Task: estimate the DFT-r2SCAN result for AlBiTaNbO$_{8}$ in P2.
Answer: hole eff. mass (directional harmonic avg.) 1.014 mₑ and median photon energy of the optical transitions 7.147 eV

Task: estimate the DFT-r2SCAN result for ordered Sr$_{0.5}$Ca$_{0.5}$Al$_{2}$Po$_{4}$ in P422.
Answer: hole eff. mass (directional harmonic avg.) 0.215 mₑ and mixing energy relative to SrAl$_{2}$Po$_{4}$ and CaAl$_{2}$Po$_{4}$ in the I422 structure 0.249 meV per atom

Q: What does mTASK give for a sheet of ordered Sb$_{2}$SSe$_{0.5}$Te$_{1.5}$ in Cm (1 layer)?
A: The hole eff. mass (directional harmonic avg.) is 0.590 mₑ.

Q: What does r2SCAN+D3(BJ) give for Ga5P2As3 in Imm2?
A: The hole eff. mass (directional harmonic avg.) is 0.185 mₑ.